Q: What does LAK on r2SCAN geometries give for an O atom (bonded to 1 In, 1 Ga and 1 Zn; 3.90 Å from the defect) at an O vacancy holding one H (charge -1; as H on metal; the missing O was bonded to 2 In, 1 Ga and 1 Zn; nearest metals Ga at 1.7 Å, Zn at 2.6 Å, In at 2.6 Å, In at 3.0 Å and Zn at 3.4 Å) in low-density amorphous InGaZnO4 (4.75 g/cm³) (remark: such values missed their lab check; a learned potential made the glass; it may ionize in a larger cell; metals trap two of the electrons, and in HSE06 such forms are almost never as stable as charge +1; includes a lasting rearrangement of the glass; the sign means little, as η is near 1)?
A: The quadrupole coupling C_Q of ¹⁷O is 3.54 MHz.